Q: What does ωB97M-V//ωB97X-D3(BJ) give for the electron-induced heterolytic cleavage HfF4(AsH3) → HfF3(AsH3)⁺ + F⁻ in the gas phase (remark: not checked against measurements)?
A: The 0 K thermochemical limit for the reaction is 9.75 eV.

Q: What does r²SCAN-D4//ωB97X-D3(BJ) give for the gas-phase DEA reaction SO2Br2 + e⁻ → SO2Br + Br⁻ (remark: not checked against measurements)?
A: The 0 K thermochemical limit for the reaction is -1.49 eV.

Q: What does PBE0-D3(BJ)//ωB97X-D3(BJ) give for the gas-phase dissociative electron attachment e⁻ + MoCl5(NHMe) → MoCl5 + NHMe⁻ (remark: not checked against measurements)?
A: The 0 K thermochemical limit for the reaction is 1.13 eV.

Q: What does PBE0-D3(BJ)//ωB97X-D3(BJ) give for the gas-phase electron-impact dissociative ionization e + Ni(O)H → NiO⁺ + H + 2e (remark: not checked against measurements; a ground state's spin is unsure)?
A: The 0 K thermochemical limit for the reaction is 11.18 eV.

Task: estimate the r²SCAN-D4//ωB97X-D3(BJ) result for dissociative electron attachment to gas-phase GeH(vinyl) yielding C2H3⁻ and neutral GeH (remark: not checked against measurements).
Answer: 0 K thermochemical limit for the reaction 2.51 eV

Task: estimate the ωB97M-V//ωB97X-D3(BJ) result for the gas-phase dissociative ionization e⁻ + CHF2CF2CH2F → CHF2CF2CH2⁺ (rearranged) + F + 2 e⁻ (parent molecule: 1,1,2,2,3-pentafluoropropane).
Answer: 0 K thermochemical limit for the reaction 12.54 eV

Q: What does CCSD(T)//ωB97X-D3(BJ) give for the gas-phase electron-impact dissociative ionization e + IrOF3 → IrOF2⁺ + F + 2e (remark: not checked against measurements; some of this molecule's thresholds have a large triples correction)?
A: The 0 K thermochemical limit for the reaction is 13.34 eV.

Task: estimate the PBE0-D3(BJ)//ωB97X-D3(BJ) result for the gas-phase dissociative electron attachment e⁻ + B(OH)2 → B(OH) + OH⁻ (remark: not checked against measurements).
Answer: 0 K thermochemical limit for the reaction 2.80 eV

Q: What does PBE0-D3(BJ)//ωB97X-D3(BJ) give for the gas-phase dissociative ionization e⁻ + IrCl3(NH2) → IrCl2(NH2) + Cl⁺ + 2 e⁻ (remark: not checked against measurements)?
A: The 0 K thermochemical limit for the reaction is 15.43 eV.

Q: What does r²SCAN-D4//ωB97X-D3(BJ) give for the electron-induced heterolytic cleavage IrF3Cl → IrF2Cl⁺ + F⁻ in the gas phase (remark: not checked against measurements; a ground state's spin is unsure)?
A: The 0 K thermochemical limit for the reaction is 10.72 eV.

Q: What does CCSD(T)//ωB97X-D3(BJ) give for the gas-phase DEA channel Pd(allyl) + e⁻ → allyl⁻ + Pd (remark: not checked against measurements)?
A: The 0 K thermochemical limit for the reaction is 1.29 eV.

Task: estimate the B2GP-PLYP-D3(BJ)//ωB97X-D3(BJ) result for the ionizing collision of an electron with a free SiCl molecule yielding Si + Cl⁺ + 2e (remark: not checked against measurements).
Answer: 0 K thermochemical limit for the reaction 17.22 eV

Q: What does B2GP-PLYP-D3(BJ)//ωB97X-D3(BJ) give for the reaction CH2(SiCl3)2(g) + e⁻ → SiCl3CHSiCl3⁻(g) + H(g) (parent molecule: bis(trichlorosilyl)methane) (remark: not checked against measurements)?
A: The 0 K thermochemical limit for the reaction is 0.76 eV.

Task: estimate the ωB97M-V//ωB97X-D3(BJ) result for the gas-phase ion-pair formation e⁻ + InH2(SMe) → InH2⁺ + SMe⁻ + e⁻ (remark: not checked against measurements).
Answer: 0 K thermochemical limit for the reaction 7.97 eV

Q: What does ωB97M-V//ωB97X-D3(BJ) give for the electron-induced heterolytic cleavage HOCl → OH⁺ + Cl⁻ in the gas phase (remark: not checked against measurements)?
A: The 0 K thermochemical limit for the reaction is 11.77 eV.

Q: What does CCSD(T)//ωB97X-D3(BJ) give for the reaction GaH2F(g) + e⁻ → GaHF⁻(g) + H(g) (remark: not checked against measurements)?
A: The 0 K thermochemical limit for the reaction is 1.65 eV.

Q: What does PBE0-D3(BJ)//ωB97X-D3(BJ) give for gas-phase OH⁺ formation via e⁻ + Ti(OH)4 → Ti(OH)3 + OH⁺ + 2e⁻ (remark: not checked against measurements)?
A: The 0 K thermochemical limit for the reaction is 17.34 eV.

Q: What does B2GP-PLYP-D3(BJ)//ωB97X-D3(BJ) give for the gas-phase ion-pair formation e⁻ + MgCp(NCO) → MgCp⁺ + NCO⁻ + e⁻ (remark: not checked against measurements)?
A: The 0 K thermochemical limit for the reaction is 7.95 eV.

Q: What does r²SCAN-D4//ωB97X-D3(BJ) give for the gas-phase ion-pair formation e⁻ + TaCl5(PH3) → TaCl5⁻ + PH3⁺ + e⁻ (remark: not checked against measurements)?
A: The 0 K thermochemical limit for the reaction is 7.92 eV.

Q: What does r²SCAN-D4//ωB97X-D3(BJ) give for the reaction HfOCl(g) + e⁻ → HfO⁻(g) + Cl(g) (remark: not checked against measurements)?
A: The 0 K thermochemical limit for the reaction is 3.79 eV.

Q: What does PBE0-D3(BJ)//ωB97X-D3(BJ) give for the gas-phase dissociative ionization e⁻ + SiCpCl2 → SiCpCl⁺ + Cl + 2 e⁻ (remark: not checked against measurements)?
A: The 0 K thermochemical limit for the reaction is 10.53 eV.

Q: What does B2GP-PLYP-D3(BJ)//ωB97X-D3(BJ) give for the reaction AlH2(PH3)(g) + e⁻ → AlH(PH3)⁻(g) + H(g) (remark: not checked against measurements)?
A: The 0 K thermochemical limit for the reaction is 2.15 eV.

Q: What does PBE0-D3(BJ)//ωB97X-D3(BJ) give for the gas-phase dissociative electron attachment e⁻ + Te(SiMe3)Cl → Te(SiMe3)⁻ + Cl (remark: not checked against measurements)?
A: The 0 K thermochemical limit for the reaction is 0.51 eV.

Task: estimate the PBE0-D3(BJ)//ωB97X-D3(BJ) result for the gas-phase dissociative ionization e⁻ + TiCl2(NH2) → TiCl(NH2)⁺ + Cl + 2 e⁻ (remark: not checked against measurements).
Answer: 0 K thermochemical limit for the reaction 11.95 eV

Task: estimate the PBE0-D3(BJ)//ωB97X-D3(BJ) result for the gas-phase dissociative electron attachment e⁻ + ReO2(OH) → ReO2⁻ + OH (remark: not checked against measurements).
Answer: 0 K thermochemical limit for the reaction 2.69 eV

Q: What does B2GP-PLYP-D3(BJ)//ωB97X-D3(BJ) give for electron-attachment-induced CF3 loss from gas-phase CF3CF2CH3 giving CH3CF2⁻ (parent molecule: 1,1,1,2,2-pentafluoropropane) (remark: not checked against measurements)?
A: The 0 K thermochemical limit for the reaction is 3.36 eV.

Task: estimate the B2GP-PLYP-D3(BJ)//ωB97X-D3(BJ) result for the gas-phase dissociative ionization e⁻ + SiI(NMe2) → SiI + NMe2⁺ + 2 e⁻ (remark: not checked against measurements; a ground state's spin is unsure; the ion is taken intact, though it has a lower isomer).
Answer: 0 K thermochemical limit for the reaction 12.73 eV

Q: What does ωB97M-V//ωB97X-D3(BJ) give for the gas-phase dissociative electron attachment e⁻ + AsMe2(iPr) → AsMe(iPr)⁻ + CH3 (remark: not checked against measurements)?
A: The 0 K thermochemical limit for the reaction is 1.99 eV.

Task: estimate the CCSD(T)//ωB97X-D3(BJ) result for the reaction ZrF3(NH2)(g) + e⁻ → ZrF2(NH2)⁻(g) + F(g) (remark: not checked against measurements).
Answer: 0 K thermochemical limit for the reaction 5.94 eV

Q: What does ωB97M-V//ωB97X-D3(BJ) give for the gas-phase electron-impact dissociative ionization e + Ti(O)H → TiO⁺ + H + 2e (remark: not checked against measurements)?
A: The 0 K thermochemical limit for the reaction is 9.44 eV.

Q: What does B2GP-PLYP-D3(BJ)//ωB97X-D3(BJ) give for the gas-phase dissociative electron attachment e⁻ + FeCpH(CO)2 → FeCp(CO)2 + H⁻ (remark: not checked against measurements; spin-contaminated)?
A: The 0 K thermochemical limit for the reaction is 2.54 eV.

Task: estimate the r²SCAN-D4//ωB97X-D3(BJ) result for the gas-phase dissociative electron attachment e⁻ + SiCl3(NMe2) → SiCl2(NMe2) + Cl⁻ (remark: not checked against measurements).
Answer: 0 K thermochemical limit for the reaction 1.01 eV